formula	symmetry	method	remark	enthalpy of formation [eV atom⁻¹]
tetragonal Li5CuO2Te	P4/mmm, No. 123	r2SCAN	-	-1.4
In4Ga2P3Sb3	Pmm2	r2SCAN+D4	-	-0.2
ScInCl4Br2	C2	r2SCAN	doubtful: it includes the strain energy of another functional's geometry	-1.8
orthorhombic RhB2	Pmmn, No. 59	HSE06	-	-0.2
cubic W3Cr	Fm-3m, No. 225	RPA@PBEsol	doubtful: it includes the strain energy of another functional's geometry	0.1
LiCo2IO6	R3	HSE06	-	-0.9
hexagonal Sc3Pt2Sn3	P-62m, No. 189	AM05	-	-0.9
rhombohedral Pb4CdSTe4	R3m, No. 160	PET-OMAD-S (machine-learned potential)	-	-0.4
CaMgPt2Al	I-4m2	HSE06	-	-1.0
trigonal Ti5VAl2C4	P3m1, No. 156	HSE06	-	-0.9
orthorhombic Mo2PtPd3	Pmm2, No. 25	PET-OMAD-S (machine-learned potential)	-	-0.2
hexagonal Ca3BSbO3	P63/mmc, No. 194	LDA	-	-2.6